amorphous Si3N4 with 4.3 NH2 and 4.3 NH per nm², bis(ethylcyclopentadienyl)ruthenium adsorbed on a full inhibitor layer of pivalic acid (bound by tBuCOOH + NH2* → C5H9O2* + NH3; 3.4 per nm²), less one molecule per cell,, 1.16 nm² cell; transition-state theory on r2SCAN+rVV10 (remark: not checked against measurements; one patch of a glass that a learned potential made; the slab has a lower form; with estimated vibrations); Arrhenius activation energy of molecular desorption (250 °C): 0.73 eV; log10 of the prefactor of molecular desorption in s⁻¹ (250 °C): 18.2; log10 of the rate constant of molecular desorption in s⁻¹ (150 °C): 9.5; log10 of the rate constant of molecular desorption in s⁻¹ (250 °C): 11.2; log10 of the rate constant of molecular desorption in s⁻¹ (350 °C): 12.3
clean (110) surface of tungsten, tris(dimethylamino)silane adsorbed on a full inhibitor layer of aniline (bound by aniline → C6H6N* + ½ H2; 2.0 per nm²), less one molecule per cell,, supercell area of 1.48 nm²; transition-state theory on optB88-vdW//r2SCAN+rVV10 (remark: not checked against measurements; with estimated vibrations); Arrhenius activation energy of molecular desorption (250 °C): 1.33 eV; log10 of the rate constant of molecular desorption in s⁻¹ (150 °C): 5.2; log10 of the rate constant of molecular desorption in s⁻¹ (250 °C): 8.3; log10 of the rate constant of molecular desorption in s⁻¹ (350 °C): 10.3
bare Ru(0001), bis(cyclopentadienyl)ruthenium adsorbed on a full inhibitor layer of aniline (bound by aniline → C6H6N* + ½ H2; 1.9 per nm²), 1.57 nm² cell; transition-state theory on rev-vdW-DF2//r2SCAN+rVV10 (remark: not checked against measurements; with estimated vibrations); Arrhenius activation energy of molecular desorption (250 °C): 0.65 eV; log10 of the rate constant of molecular desorption in s⁻¹ (150 °C): 8.6; log10 of the rate constant of molecular desorption in s⁻¹ (250 °C): 10.1; log10 of the rate constant of molecular desorption in s⁻¹ (350 °C): 11.1
non-crystalline SiO2 with 4.1 surface OH groups per square nanometer, WCl5 adsorbed on a full inhibitor layer of bis(dimethylamino)dimethylsilane (bound by SiMe2(NMe2)2 + H* → SiC4H12N* + C2H7N; 2.1 per nm²), less one molecule per cell,, supercell area of 1.45 nm²; transition-state theory on rev-vdW-DF2//r2SCAN+rVV10 (remark: not checked against measurements; a better pose may have been missed; one patch of a glass that a learned potential made; the reference layer relaxed to a lower form; the slab has a lower form; with estimated vibrations); Arrhenius activation energy of molecular desorption (400 °C): 0.77 eV; log10 of the rate constant of molecular desorption in s⁻¹ (250 °C): 10.2; log10 of the rate constant of molecular desorption in s⁻¹ (400 °C): 11.9; log10 of the rate constant of molecular desorption in s⁻¹ (550 °C): 12.9
amorphous Al2O3 with 7.2 OH per nm², Mo(CO)6 adsorbed on a full inhibitor layer of HCOOH (bound by HCOOH + OH* → CHO2* + H2O; 4.5 per nm²), less one molecule per cell,, 1.11 nm² cell; transition-state theory on rev-vdW-DF2//r2SCAN+rVV10 (remark: not checked against measurements; one patch of a glass that a learned potential made; the slab has a lower form; with estimated vibrations); Arrhenius activation energy of molecular desorption (250 °C): 0.37 eV; log10 of the rate constant of molecular desorption in s⁻¹ (150 °C): 12.0; log10 of the rate constant of molecular desorption in s⁻¹ (250 °C): 12.8